First-principles data

Formula  Case  Functional  Remark  Result
Si2H6* + F* → SiH3SiH2* + HF* on Mo(110) (7.1 F/nm² precoverage)  in-plane cell area 1.12 nm²  harmonic transition-state theory on r2SCAN+rVV10//rev-vdW-DF2  the same calculation in rev-vdW-DF2 missed its lab check on clean surfaces' barriers; the layer rearranges into a higher form than its reference, and a lower one may exist; an adsorbed state may be short-lived; an adsorbate has partly split  lg(k_rev/s⁻¹) at 300 °C, site-normalised, unit coverages -1.4
reaction cyclo[CH2CHCHCHCHCH]* → C6H6* + H* on Si-terminated C49-TiSi2(021) (axes a < c < b)  -  harmonic transition-state theory on rev-vdW-DF2  this method missed its lab check on barriers  lg(k_rev/s⁻¹) at 300 °C, site-normalised, unit coverages 2.8
Rh(C2H4)2* → Rh(C2H4)* + C2H4* on Rh(211)  -  harmonic transition-state theory on rev-vdW-DF2  this method missed its lab check on barriers; the barrier may be too low, as DFT didn't follow the whole path; an earlier saddle may be higher  lg(k_rev/s⁻¹) at 300 °C, site-normalised, unit coverages 5.3
decomposition of SiCl2* to SiCl* + Cl* over Co/Si-terminated CoSi(100) in the presence of preadsorbed atomic oxygen (10.2 atoms/nm²)  in-plane cell area 1.17 nm²  harmonic transition-state theory on optB88-vdW//rev-vdW-DF2  the same calculation in rev-vdW-DF2 missed its lab check on clean surfaces' barriers; the surface itself rearranges; the layer rearranges into a lower form than its reference; an adsorbed state may be short-lived; the layer has a lower arrangement that the search missed; the saddle has no imaginary mode on a rigid slab; may include a further rebuilding of the surface; may be too fast, as any rise to the separated fragments isn't counted  lg(k_rev/s⁻¹) at 300 °C, site-normalised, unit coverages 6.1
surface reaction CH2CCHCCH_ads → CH2CCHC_ads + CH_ads at the Al-terminated (001) surface of θ-CuAl2  -  harmonic transition-state theory on rev-vdW-DF2  this method missed its lab check on barriers; the surface itself rearranges  lg(k_rev/s⁻¹) at 300 °C, site-normalised, unit coverages 0.4
decomposition SiH2I2* → SiH2I* + I* over Si-terminated PtSi(011), indexed with b < a < c  -  harmonic transition-state theory on RPBE//rev-vdW-DF2  -  lg(k_rev/s⁻¹) at 300 °C, site-normalised, unit coverages -2.0; log10 of the reactive uptake coefficient per gas-surface collision at T = 300 °C -8.1
reaction HCl* → Cl* + H* on Al/Ni-terminated NiAl(110) precovered with 8.5 O per nm²  in-plane cell area 0.94 nm²  harmonic transition-state theory on r2SCAN+rVV10//rev-vdW-DF2  the same calculation in rev-vdW-DF2 missed its lab check on clean surfaces' barriers; the surface itself rearranges; the layer rearranges into a higher form than its reference, and a lower one may exist; the barrier may be too high, as the path starts above the reactants' lowest state  lg(k_rev/s⁻¹) at 300 °C, site-normalised, unit coverages 1.7
elementary step SiFI* + * → SiF* + I* on TaSi2(10-12) with Si termination  -  harmonic transition-state theory on RPBE//rev-vdW-DF2  the surface itself rearranges  lg(k_rev/s⁻¹) at 300 °C, site-normalised, unit coverages 6.3
adsorbed NH3 + adsorbed Cl → adsorbed NH2 + adsorbed HCl on Si-terminated NiSi2(111)  -  harmonic transition-state theory on r2SCAN+rVV10//rev-vdW-DF2  the same calculation in rev-vdW-DF2 missed its lab check on barriers  lg(k_rev/s⁻¹) at 300 °C, site-normalised, unit coverages 13.1
reaction Ti(N(CH3)2)2Cl* + AlH(CH3)2Cl* → Ti(N(CH3)2)2(CH3)Cl* + AlH(CH3)Cl* on Al-terminated γ-TiAl(110)  -  harmonic transition-state theory on optB88-vdW//rev-vdW-DF2  the same calculation in rev-vdW-DF2 missed its lab check on barriers; a lower path, on which other bonds change too, may exist; the barrier may be far too high, as the path may not begin at the reactant's lowest pose  lg(k_rev/s⁻¹) at 300 °C, site-normalised, unit coverages 1.5
the reaction Mo(NH3)Br4* → MoBr4* + NH3* on Mo/N-terminated β-Mo2N(001)  -  harmonic transition-state theory on r2SCAN+rVV10//rev-vdW-DF2  the same calculation in rev-vdW-DF2 missed its lab check on barriers; may include the slab's own magnetism; the program warned about an electronic state; no saddle was found on the path  lg(k_rev/s⁻¹) at 300 °C, site-normalised, unit coverages 1.8
Al(CH3CH(CH2)CH3)2* + TaI5* → Al(CH3CH(CH2)CH3)2I* + TaI4* on the Al-terminated Al3Ta(110) surface  -  harmonic transition-state theory on r2SCAN+rVV10//rev-vdW-DF2  the same calculation in rev-vdW-DF2 missed its lab check on barriers; close to its periodic image, so may depend on the cell's size  lg(k_rev/s⁻¹) at 300 °C, site-normalised, unit coverages 1.7
the reaction Al(N(CH3)2)2* + RuCl2(CO)3* → Al(N(CH3)2)2Cl* + RuCl(CO)3* on Al-terminated RuAl(100)  -  harmonic transition-state theory on r2SCAN+rVV10//rev-vdW-DF2  the same calculation in rev-vdW-DF2 missed its lab check on barriers; close to its periodic image, so may depend on the cell's size; a lower path, on which other bonds change too, may exist  lg(k_rev/s⁻¹) at 300 °C, site-normalised, unit coverages 0.0
AlH2F* → AlHF* + H* on Al/Rh-terminated RhAl(110)  -  harmonic transition-state theory on rev-vdW-DF2  this method missed its lab check on barriers; a bond is so stretched that an adsorbate may be little more than its pieces  lg(k_rev/s⁻¹) at 300 °C, site-normalised, unit coverages 11.7
elementary reaction SiClN(CH3)2* → N(CH3)2* + SiCl* on the Sc–Si termination of ScSi(010) (indices for a cell with c < a < b)  -  harmonic transition-state theory on rev-vdW-DF2  this method missed its lab check on barriers; a bond is so stretched that an adsorbate may be little more than its pieces; a reactant or product has no intact minimum; further bonds break past the saddle  lg(k_rev/s⁻¹) at 300 °C, site-normalised, unit coverages -0.3
the reaction H2O* + Br* → HBr* + OH* on Si-terminated tetragonal MoSi2(112)  -  harmonic transition-state theory on RPBE//rev-vdW-DF2  -  lg(k_rev/s⁻¹) at 300 °C, site-normalised, unit coverages 11.5
reaction Si3H8* → SiH3SiH2SiH2* + H* on Si-terminated ZrSi2(021) (axes c < a < b)  -  harmonic transition-state theory on optB88-vdW//rev-vdW-DF2  the same calculation in rev-vdW-DF2 missed its lab check on barriers  lg(k_rev/s⁻¹) at 300 °C, site-normalised, unit coverages 0.1; log10 of the reactive uptake coefficient per gas-surface collision at T = 300 °C -0.2
H transfer to the surface, SiH3OC(CF3)(CHC(CF3)(O))* → SiH2OC(CF3)(CHC(CF3)(O))* + H*, on Cu(111)  -  harmonic transition-state theory on RPBE//rev-vdW-DF2  it probably has a faster way to split  lg(k_rev/s⁻¹) at 300 °C, site-normalised, unit coverages 1.3; log10 of the reactive uptake coefficient per gas-surface collision at T = 300 °C -19.5
elementary step CH3CHCH2* + * → CH3CHCH* + H* on Al3Ti(110) with Al termination  -  harmonic transition-state theory on RPBE//rev-vdW-DF2  -  lg(k_rev/s⁻¹) at 300 °C, site-normalised, unit coverages 7.8; log10 of the reactive uptake coefficient per gas-surface collision at T = 300 °C -13.7
Al(Me-amd)I2* → AlI2* + Me-amd* on Al/Co-terminated CoAl(110)  Me-amd: N,N'-dimethylacetamidinate  harmonic transition-state theory on rev-vdW-DF2  this method missed its lab check on barriers; a bond is so stretched that an adsorbate may be little more than its pieces; close to its periodic image, so may depend on the cell's size; only an estimate, as no saddle converged; further bonds break past the saddle  lg(k_rev/s⁻¹) at 300 °C, site-normalised, unit coverages -5.1
loss of one H atom from adsorbed CCHCHCHC(C)CHC to the Ru(0001) surface, leaving CCHC(C)CHCHCC* and H*, at an oxygen precoverage of 3.9 atoms per nm²  in-plane cell area 1.02 nm²  harmonic transition-state theory on optB88-vdW//rev-vdW-DF2  the same calculation in rev-vdW-DF2 missed its lab check on clean surfaces' barriers; the layer rearranges into a higher form than its reference, and a lower one may exist  lg(k_rev/s⁻¹) at 300 °C, site-normalised, unit coverages 7.3
Si3H8* dissociation to SiH3SiHSiH3* + H* over the Ru/Si-terminated CsCl-type RuSi(110) slab  -  harmonic transition-state theory on optB88-vdW//rev-vdW-DF2  the same calculation in rev-vdW-DF2 missed its lab check on barriers; a bond is so stretched that an adsorbate may be little more than its pieces; the surface itself rearranges; it probably has a faster way to split  lg(k_rev/s⁻¹) at 300 °C, site-normalised, unit coverages 10.2
elementary step SiCl2I2* + * → SiClI2* + Cl* on CoSi2(111) with Si termination  -  harmonic transition-state theory on RPBE//rev-vdW-DF2  -  lg(k_rev/s⁻¹) at 300 °C, site-normalised, unit coverages -1.3; log10 of the reactive uptake coefficient per gas-surface collision at T = 300 °C -17.4
elementary step CH3CH2CH3* + * → CH3CH2CH2* + H* on Mo3Si(110) with Si termination  -  harmonic transition-state theory on RPBE//rev-vdW-DF2  the barrier may be too low, as DFT didn't follow the whole path  lg(k_rev/s⁻¹) at 300 °C, site-normalised, unit coverages 5.4; log10 of the reactive uptake coefficient per gas-surface collision at T = 300 °C -16.8
WO2Cl2 + SiI3 → WO2Cl + SiClI3 reaction with all species adsorbed on the Si-terminated (112) surface of the tetragonal phase of WSi2  -  harmonic transition-state theory on rev-vdW-DF2  this method missed its lab check on barriers; an adsorbate has partly split; only an estimate, as no saddle converged; further bonds break past the saddle  lg(k_rev/s⁻¹) at 300 °C, site-normalised, unit coverages 4.6
decomposition of adsorbed SiHN(C(CH3)(NCH3))(CH3) to adsorbed N,N'-dimethylacetamidinate and adsorbed SiH over the Ni/Si-terminated (111) surface of NiSi  Me-amd: N,N'-dimethylacetamidinate  harmonic transition-state theory on optB88-vdW//rev-vdW-DF2  the same calculation in rev-vdW-DF2 missed its lab check on barriers; the saddle has no imaginary mode on a rigid slab  lg(k_rev/s⁻¹) at 300 °C, site-normalised, unit coverages 4.4
Ir(CH2CHCH2)(CO)3* + O* -> Ir(CO)3* + CH2CH(CH2)O* on Ir (111)  -  harmonic transition-state theory on r2SCAN+rVV10//rev-vdW-DF2  the same calculation in rev-vdW-DF2 missed its lab check on barriers; the saddle is only one stage's, and another may be higher; the barrier may be far too high, as the path may not begin at the reactant's lowest pose; DFT didn't follow the whole path  lg(k_rev/s⁻¹) at 300 °C, site-normalised, unit coverages -10.3
the reaction HCOOH* + F* → HCOO* + HF* on W(110)  -  harmonic transition-state theory on RPBE//rev-vdW-DF2  a lower minimum than the products' lies just after the saddle  lg(k_rev/s⁻¹) at 300 °C, site-normalised, unit coverages 12.3
the reaction SiClI* → SiI* + Cl* on Si-terminated IrSi(011) (axes b < a < c)  -  harmonic transition-state theory on optB88-vdW//rev-vdW-DF2  the same calculation in rev-vdW-DF2 missed its lab check on barriers; an adsorbate has partly split  lg(k_rev/s⁻¹) at 300 °C, site-normalised, unit coverages 8.5
transfer of one I atom from adsorbed cyclo[CH(SiI2)CHCHCHCH] to the surface, giving cyclo[CH(SiI)CHCHCHCH]*, on the silicon-terminated (10-12) facet of NbSi2  -  harmonic transition-state theory on optB88-vdW//rev-vdW-DF2  the same calculation in rev-vdW-DF2 missed its lab check on barriers  lg(k_rev/s⁻¹) at 300 °C, site-normalised, unit coverages 8.6